Computed values

crystal	symmetry	case	theory	theoretical lowest direct bandgap [eV]
B₂NP	P3m1	(11-20) face, 7.2 Å slab	optB88-vdW	1.439